DFT results

Task: estimate the RPA@r2SCAN result for RbCl (space group #160).
Answer: energy relative to the rock-salt phase 25.11 meV atom⁻¹